Calculations on TlAlMo2O8 (P-3m1) with r2SCAN yield an electron effective mass in the ab plane of 3.9 mₑ and an electron effective mass along [001] of 6.9 mₑ.
With r²SCAN+U+rVV10, we obtain for the radium manganese chloride RaMnCl5 (#9) an electron effective mass along b of 1.4 mₑ.